At the hybrid DFT (HSE06) level, S on O's site next to Y on Hf's site in monoclinic HfO2 in P21/c (charge 0, spin 1/2, on the O site with 3 Hf at a mean 2.08 Å, about C1 symmetry, nucleus: O with 3 Hf at 2.06 to 2.24 Å and 1 S at 2.35 Å, 2.35 Å from the atom with the most spin) (remark: this charge is never the stable one) shows a PAW-sphere p spin population of the atom of 0.242 electrons.